First-principles data

underdense amorphous InGaZnO4 of density 5.53 g/cm³, O atom (bonded to 2 Ga and 1 Zn; 2.96 Å from the defect) at interstitial H (charge -1; as a hydroxyl; nearest metals Ga at 2.4 Å, In at 2.6 Å, In at 2.8 Å, Ga at 2.8 Å and In at 2.8 Å) by LAK on r2SCAN geometries (remark: such values missed their lab check; a learned potential made the glass; the structure isn't a minimum in HSE06; metals trap two of the electrons, and in HSE06 such forms are almost never as stable as charge +1; includes a lasting rearrangement of the glass) → NQCC C_Q for ¹⁷O 4.25 MHz